Calculations on HfZr₃P₂ [I4mm] with PBEsol yield a bulk resistivity at room temperature of 32.4 μΩ·cm.
With PBEsol, we obtain for MgSe [Pmmn] an average volume per atom of 28.1 Å^3/atom.